DFT results

Within vdW-DF, Co2PtNi in Pmma (at 8 GPa) is found to have a total magnetic moment per atom of 1.05 μB per atom.

Within DFT-r2SCAN, AlFe14Mn in Cmmm (uniaxial [001] strain of +1.5%) is found to have a total magnetic moment per atom of 2.29 μB per atom.

AuCoRu6 in Pm-3 was studied in LAK (remark: doubtful), where its total magnetic moment per atom equals 1.45 μB per atom.

CoC4N2H4Cl2 in Cmmm was studied in HISS, where its total magnetic moment per atom equals 0.08 μB per atom.

RbKMnF6 in F-43m (spins up-up-down-down) was studied in DFT-HSE06, where its total magnetic moment per atom equals 0.00 μB per atom.

Within PBEsol+SOC, MgLa2MoO6 in R-3 is found to have a total magnetic moment per atom of 0.20 μB per atom.

CoNi3In2 in Cm was studied in DFT-HSE06, where its total magnetic moment per atom equals 0.52 μB per atom.

Within DFT-r2SCAN, CoIr2Fe in Pmmn (biaxial ε∥ = +2%, (001) plane) is found to have a total magnetic moment per atom of 1.06 μB per atom.

Within PBEsol+SOC, Nb2MnFeIr2Al2 in P-4m2 (+1.5% biaxial strain in the (001) plane, other dimensions held) is found to have a total magnetic moment per atom of 0.12 μB per atom.

Within DFT-PBEsol, UCo2Ge2 in I4/mmm (remark: doubtful) is found to have a total magnetic moment per atom of 0.54 μB per atom.

CaRuPb2O6 in R-3 (+4.5% uniaxial strain along [1-100]) was studied in DFT-r2SCAN, where its total magnetic moment per atom equals 0.20 μB per atom.

Within vdW-DF2, antiperovskite Co4N (under an applied pressure of 12 GPa) is found to have a total magnetic moment per atom of 1.23 μB per atom.